First-principles data

SrLa4Ag5 (P4/mmm), (110) surface, 5.3 Å film
functional: AM05
remark: doubtful: it includes the strain energy of another functional's geometry
γ_surf: 0.87 J m-2

RuLa2CaO6 (P21/c)
functional: HSE12s
calculated energy gap between occupied and unoccupied states: 2.506 eV
largest atomic spin magnetic moment: 1.424 μB